{"compound": "CSi2 (010) surface", "space_group": "C2/m, no. 12", "system": "9.7 Å film", "method": "PET-OMAD-S (machine-learned potential)", "surface energy σ [J/m2]": 1.43}
{"compound": "ScGe2SbTe5", "space_group": "P3m1, no. 156", "system": "Sb_Ge (q = 0) center (site 1 of 2), 36-atom cell", "method": "rev-vdW-DF2", "theoretical widest band gap in the vicinity of the Fermi level [eV]": 0.231, "theoretical HOMO-LUMO energy gap ΔE_HL [eV]": 0.000}
{"compound": "TaVO5", "space_group": "Pnma, no. 62", "system": "Sn_Ta center, 1 in 4", "method": "DFT (PBEsol)", "a-axis length [angstrom]": 11.97, "lattice parameter b [angstrom]": 5.576, "length of lattice vector c [angstrom]": 7.016, "average of the 6 shortest interatomic distances from the doping site [angstrom]": 2.034, "change in average atomic volume [%]": 1.261}
{"compound": "ZrN", "space_group": "P63/mmc", "system": "(10-10) surface, 11.0 Å film", "method": "r2SCAN meta-GGA", "electronic density of states near the Fermi level (within about 0.2 eV) [states/eV per atom]": 0.376}
{"compound": "SnGe2 (11-20) surface", "space_group": "P3m1, no. 156", "system": "8.5 Å film, hydrogen-capped", "method": "DFT (PBE)", "electron affinity (EA) [eV]": 3.70}
{"compound": "antimony trisulfide", "space_group": "R-3m, no. 166", "system": "freestanding sheet, 3 layers", "method": "PBE+D3", "valence band maximum below the vacuum level [eV]": 5.38}
{"compound": "Al4HfZrC5", "space_group": "Cm, no. 8", "system": "N_C center (site 5 of 5), 1 in 15", "method": "DFT (PBE)", "electronic density of states near the Fermi level (within about 0.4 eV) [states/eV per atom]": 0.131}
{"compound": "CaPbHfTiO6", "space_group": "Pm", "method": "DFT (PBEsol)", "Hill shear modulus [GPa]": 46.93, "E_VRH [GPa]": 124.8, "max. Γ phonon freq. (computed cell) [cm-1]": 775.5, "Voigt-Reuss-Hill Poisson ratio ν_VRH": 0.330, "longitudinal acoustic velocity (polycrystalline average) [km/s]": 5.038, "S-wave velocity of the polycrystalline material [km/s]": 2.540}
{"compound": "Cu2Al3 (10-10) surface", "space_group": "P-3m1, no. 164", "system": "10.8 Å film", "method": "DFT (PBE)", "electronic density of states near the Fermi level (within about 0.2 eV) [states/eV per atom]": 0.374}
{"compound": "RuNiAl2", "space_group": "P4/mmm, no. 123", "method": "DFT (PBEsol)", "electronic density of states near the Fermi level (within about 0.4 eV) [states/eV per atom]": 0.370}
{"compound": "niobium phosphide (110) surface", "space_group": "I41md, no. 109", "system": "10.6 Å film", "method": "DFT (PBEsol)", "⟨d_NN⟩ [angstrom]": 2.467, "height difference between the highest and lowest nuclei in the film [angstrom]": 9.463, "minimum interatomic distance [angstrom]": 2.373}
{"compound": "TaPbS2 (11-20) surface", "space_group": "P63/mmc, no. 194", "system": "8.4 Å film", "method": "DFT (PBE)", "surface energy σ [J/m2]": 1.04}
{"compound": "SrHfSb2Te2", "space_group": "P4mm, no. 99", "method": "r2SCAN meta-GGA", "a-axis length [angstrom]": 4.252, "length of lattice vector c [angstrom]": 9.496}
{"compound": "silicon-I", "method": "DFT (PBE)", "theoretical band gap [eV]": 0.61, "lab value": "band gap 1.12 eV (cubic, 298 K)"}
{"compound": "ordered TiGe0.5Si1.5", "space_group": "C222, no. 21", "system": "Ni_Si center (next to 3 Ge, 6 Si and 5 Ti), 1 in 12", "method": "DFT (PBEsol)", "electronic density of states near the Fermi level (within about 0.4 eV) [states/eV per atom]": 0.532}
{"compound": "Ni3Sn", "space_group": "Pmmn", "system": "(100) surface, 6.4 Å film", "method": "DFT (PBE)", "surface energy σ [J/m2]": 1.39}